{"compound": "Pb₃SnSe₃Te", "space_group": "Amm2", "method": "MS0", "remark": "doubtful: the k-points may have missed a band edge, or a crossing of bands", "calculated HOMO-LUMO energy gap ΔE_HL [eV]": 0.033}
{"compound": "Nb₂Ru", "space_group": "I4/mmm", "system": "neutral niobium vacancy, calculated in a cell of 27 atoms", "method": "DFT (r2SCAN)", "average outward breathing displacement of the defect's nearest neighbours [angstrom]": -0.023, "maximum change in position of a host atom [angstrom]": 0.189}
{"compound": "MgCd₃Te₃Se", "space_group": "R3m", "method": "HLE17", "conduction-band effective mass [m0]": 0.16}
{"compound": "LaCoC₂", "space_group": "Cc", "system": "(010) face, 5.4 Å thin film", "method": "DFT-PBEsol", "calculated energy gap [eV]": 0.17}
{"compound": "Sr₃P₂", "space_group": "P-3m1", "system": "(10-10) face, 13.2 Å thin film", "method": "mBEEF", "valence band maximum below the vacuum level [eV]": 3.66}
{"compound": "NbW₄Mo", "space_group": "Amm2", "system": "(010) face, 6.3 Å thin film", "method": "DFT (r2SCAN)", "remark": "doubtful: the cells may differ in a second way, such as a distortion that only some of them made, so their differences needn't come from the stated change", "work function [eV]": 4.00}
{"compound": "rock-salt AgF", "space_group": "Fm-3m", "system": "(001) face, 9.8 Å thin film", "method": "DFT (r2SCAN)", "remark": "doubtful: it includes the strain energy of another functional's geometry", "E_surf [J/m²]": 0.43}
{"compound": "Al8P3As2Sb3", "space_group": "Cm", "system": "Ge substituting for As (site 1 of 2), 1 in 4", "method": "DFT (r2SCAN)", "length of lattice vector a [angstrom]": 27.08, "b-axis length [angstrom]": 4.046, "unit-cell edge length c [angstrom]": 7.117, "average bond length at the dopant site (4 nearest neighbors) [angstrom]": 2.440, "relative change in volume per atom [%]": 0.078}
{"compound": "Au6InBi5", "space_group": "R32", "method": "r2SCAN+SOC", "remark": "doubtful", "ΔE_mix vs. P63/mmc AuBi and P63/mmc AuIn [meV atom⁻¹]": 0.344}
{"compound": "NaAcPb₂S₄", "space_group": "I4/mmm", "system": "(100) face, 5.9 Å thin film", "method": "hybrid DFT (HSE06)", "valence band maximum below the vacuum level [eV]": 4.78}
{"compound": "ScPtPd₆", "space_group": "P4/mmm", "system": "neutral platinum vacancy, calculated in a cell of 32 atoms", "method": "vdW-DF2", "electronic density of states near the Fermi level (within about 0.4 eV) [states/eV per atom]": 1.096}
{"compound": "zircon-type YCrO₄", "system": "(110) face, 7.5 Å thin film", "method": "BLYP", "work function [eV]": 4.46}
{"compound": "Ba₂Pd₄InSn₃", "space_group": "P-4m2", "method": "r2SCAN+SOC", "electronic density of states near the Fermi level (within about 0.4 eV) [states/eV per atom]": 0.569}
{"compound": "NiAgF2", "space_group": "R-3m", "system": "(11-20) surface, 4.4 Å film", "method": "HISS", "largest on-site spin moment [μB]": 1.807}
{"compound": "Ti₆C₃O₂", "space_group": "C2/m", "system": "(110) face, 13.0 Å thin film", "method": "TM", "work function [eV]": 3.33}
{"compound": "AuIn₂", "space_group": "Fm-3m", "system": "indium-site silver, 3.12% Ag doping", "method": "DFT (r2SCAN)", "length of lattice vector a [angstrom]": 6.562, "average bond length at the dopant site (4 nearest neighbors) [angstrom]": 2.915, "relative change in volume per atom [%]": -0.137}